monoclinic Y5Se7 [C2/m, #12] by DFT (r2SCAN) => minimum plasma energy over polarizations 0.90 eV, solar-weighted absorptance of a planar surface 76 %, −ε′/ε″ (633 nm) 0.00, reflectance (633 nm) 17 %, T_vis (daylight, 10 nm thick film) 85 %, difference in reflectivity between polarization directions at a wavelength of 633 nm 6 points
tetragonal TaWAl6 [P4/mmm, #123], wavelength: 633, thickness: 10 by DFT (r2SCAN) => minimum plasma energy over polarizations 3.37 eV, reflectance (633 nm) 51 %, −ε′/ε″ (633 nm) 0.00, CIELAB lightness 76, a* 4, yellowness (b*) -3
B1 CdTe by r²SCAN+rVV10 => minimum plasma energy over polarizations 3.24 eV, solar-weighted absorptance of a planar surface 62 %, −ε′/ε″ (633 nm) 0.00, reflectance (633 nm) 38 %, T_vis (daylight, 10 nm thick film) 35 %, difference in reflectivity between polarization directions at a wavelength of 633 nm 0 points
monoclinic ZrBrClF [P21/m, #11] by DFT (r2SCAN) => minimum plasma energy over polarizations 0.08 eV, solar-weighted absorptance of a planar surface 69 %, −ε′/ε″ (633 nm) 0.00, reflectance (633 nm) 36 %, T_vis (daylight, 10 nm thick film) 98 %
orthorhombic BaAc2Te2Se [Immm, #71] by r²SCAN+rVV10 => minimum plasma energy over polarizations 3.39 eV, solar-weighted absorptance of a planar surface 55 %, −ε′/ε″ (633 nm) 0.00, reflectance (633 nm) 9 %, T_vis (daylight, 200 nm thick film) 17 %, difference in reflectivity between polarization directions at a wavelength of 633 nm 8 points
tetragonal Sr7Ti9P4O16 [P4/mmm, #123], wavelength: 555, thickness: 200 by DFT (r2SCAN) => minimum plasma energy over polarizations 0.38 eV, Ep,mid/Ep,max of the three principal plasma energies 1, reflectance (555 nm) 18 %, −ε′/ε″ (555 nm) 0.00, CIELAB lightness 50, a* -3
trigonal Sr14C38P7 [P-3, #147], wavelength: 633, thickness: 10 by DFT (r2SCAN) => minimum plasma energy over polarizations 0.41 eV, Ep,mid/Ep,max of the three principal plasma energies 1, optical transmission window width above the lowest-energy plasmon 0.00 eV, reflectance (633 nm) 15 %, −ε′/ε″ (633 nm) 0.00, CIELAB lightness 49
rhombohedral Cu3ZnS8 [R-3, #148] by DFT (r2SCAN) => minimum plasma energy over polarizations 3.32 eV, solar-weighted absorptance of a planar surface 61 %, −ε′/ε″ (633 nm) 0.00, reflectance (633 nm) 9 %, T_vis (daylight, 10 nm thick film) 82 %, difference in reflectivity between polarization directions at a wavelength of 633 nm 3 points
Ba2ThS3 [P-3m1], wavelength: 633, thickness: 200 by DFT (PBEsol) => minimum plasma energy over polarizations 1.68 eV, Ep,mid/Ep,max of the three principal plasma energies 1, optical transmission window width above the lowest-energy plasmon 0.00 eV, reflectance (633 nm) 11 %, −ε′/ε″ (633 nm) 0.00, CIELAB lightness 49
La2In2I [P63/mmc], wavelength: 633, thickness: 10 by r²SCAN+rVV10 => minimum plasma energy over polarizations 2.37 eV, reflectance (633 nm) 48 %, −ε′/ε″ (633 nm) 0.00, CIELAB lightness 73, a* 1, yellowness (b*) 3
orthorhombic Au2Cd [Immm, #71], wavelength: 633, thickness: 10 by DFT (PBEsol) => minimum plasma energy over polarizations 8.62 eV, Ep,mid/Ep,max of the three principal plasma energies 0.98, reflectance (633 nm) 79 %, −ε′/ε″ (633 nm) 1.92, CIELAB lightness 87, a* 1
orthorhombic BiF4 [Cmce, #64] by r²SCAN+rVV10 => minimum plasma energy over polarizations 2.72 eV, solar-weighted absorptance of a planar surface 64 %, −ε′/ε″ (633 nm) 0.00, reflectance (633 nm) 14 %
rhombohedral Li3H2 [R-3m, #166] by DFT (r2SCAN) => minimum plasma energy over polarizations 2.26 eV, solar-weighted absorptance of a planar surface 52 %, Ep,mid/Ep,max of the three principal plasma energies 1
half-Heusler MgPtSb [F-43m, #216], wavelength: 633, thickness: 10 by DFT (PBEsol) => minimum plasma energy over polarizations 6.11 eV, Ep,mid/Ep,max of the three principal plasma energies 1, reflectance (633 nm) 32 %, −ε′/ε″ (633 nm) 0.19, CIELAB lightness 56, a* 10
BaSrPt [Pnma] by DFT (r2SCAN) => minimum plasma energy over polarizations 1.73 eV, solar-weighted absorptance of a planar surface 45 %, −ε′/ε″ (633 nm) 0.77, reflectance (633 nm) 61 %, T_vis (daylight, 10 nm thick film) 56 %, difference in reflectivity between polarization directions at a wavelength of 633 nm 7 points
tetragonal KPd2Si2 [I4/mmm, #139], wavelength: 633, thickness: 10 by DFT (PBE) => minimum plasma energy over polarizations 5.15 eV, reflectance (633 nm) 49 %, −ε′/ε″ (633 nm) 0.41, CIELAB lightness 76, a* -3, yellowness (b*) 13